First-principles data

We ran rVV10 on a neutral Se-on-Sn antisite (site 2 of 2) in TaTi2Sn2Se10 (P3m1) (45-atom cell, from the pure elements) and found that its formation energy E_f is 1.18 eV.

We ran vdW-DF2 on a neutral In vacancy in Sc5In2Al (I4/mmm) (32-atom cell, from the pure elements) (remark: doubtful: it includes the strain energy of another functional's geometry) and found that its formation energy E_f is 1.13 eV.

We ran LDA on a neutral Si-site vacancy in YPd₅Si (P4/mmm) (supercell size: 28 atoms, reference: pure elements) (remark: doubtful: it includes the strain energy of another functional's geometry) and found that its formation energy E_f is 4.85 eV.

We ran HSE06 on a neutral Cu interstitial in CaScCuS2Te (Cmcm) (36-atom cell, from the pure elements) (remark: doubtful: it includes the strain energy of another functional's geometry) and found that its formation energy E_f is 1.31 eV.

We ran PBEsol on a neutral Ge-site vacancy (9-fold site) in BaPd₆Ge₄ (P6̄m2) (supercell size: 33 atoms, reference: pure elements) and found that its formation energy E_f is 2.17 eV.

When a neutral Au-site vacancy in Ta₃Nb₂Au (P4/mmm) (supercell size: 24 atoms, reference: pure elements) is calculated with TPSS (remark: doubtful: it includes the strain energy of another functional's geometry), the formation energy E_f is 2.52 eV.

We ran TM on a neutral Al vacancy (14-fold site) in Ru5CoAl6 (P4/mmm) (24-atom cell, from the pure elements) (remark: doubtful: it includes the strain energy of another functional's geometry) and found that its formation energy E_f is 4.79 eV.

When a neutral Ge self-interstitial in Sn₅GeSi₄ (Cm) (supercell size: 30 atoms, reference: pure elements) is calculated with r2SCAN, the formation energy E_f is 3.35 eV.

When a neutral O interstitial in Y8As4PSe3 (R-3m) (32-atom cell, from the pure elements) is calculated with PBEsol, the formation energy E_f is -2.87 eV.

We ran MACE-MPA-0 (machine-learned potential) on a neutral Pt-site vacancy in Nb₆VPt (I4/mmm) (supercell size: 32 atoms, reference: pure elements) and found that its formation energy E_f is 3.88 eV.

We ran PBEsol on a neutral Zn-site vacancy (4-fold site) in RbZn₄P₃ (R3̄m) (supercell size: 32 atoms, reference: pure elements) (remark: doubtful) and found that its formation energy E_f is 0.97 eV.

When a neutral In-on-Rh antisite in MnRh2In (P4/mmm) (under -1% of biaxial strain in the (001) plane, 32-atom cell, from the pure elements) is calculated with r2SCAN, the formation energy E_f is 1.39 eV.

When a neutral Se-site vacancy (site 3 of 4) in WMo₃Se₈ (Imm2) (supercell size: 24 atoms, reference: pure elements) is calculated with rVV10, the formation energy E_f is 2.85 eV.

We ran MS1 on a neutral As interstitial in In6NPAs4 (Pm) (24-atom cell, from the pure elements) (remark: doubtful: it includes the strain energy of another functional's geometry) and found that its formation energy E_f is 1.32 eV.

When a neutral Ga vacancy (3-fold site) in Sr5Ga9 (C2/m) (42-atom cell, Sr-rich) is calculated with r2SCAN+rVV10, the formation energy E_f is 1.14 eV.

When a neutral C interstitial in SrAgSi (P63/mmc) (24-atom cell, from the pure elements) is calculated with r2SCAN+rVV10+SOC (remark: doubtful: it includes the strain energy of another functional's geometry), the formation energy E_f is 2.15 eV.